Computed values

When a Zr atom (bonded to 8 O at 2.10 to 2.53 Å; 3.2 Å from the defect's centre; 3.0 Å into the monoclinic ZrO2(010) from the electrode's outer plane) at H on O's site (2.0 Å into the monoclinic ZrO2(010) from the electrode's outer plane) in a stack of TiN(001)/m-ZrO₂(010)/TiN(001) stack with 5.5 extra O atoms per nm² is calculated with LAK ΔSCF on r2SCAN geometries (remark: atoms' shifts narrowly missed their lab check; one small model of the interface; includes a wider rearrangement of the stack; atoms move off their sites; a final state screened by an electron from the metal, up to 1 eV under the poorly screened one; the oxide's binding energies are probably too high), the difference of the Zr 3d binding energy from that of gaseous ZrF4 (the solid's counted from the Fermi level, and the gas's from the vacuum level) is -8.69 eV.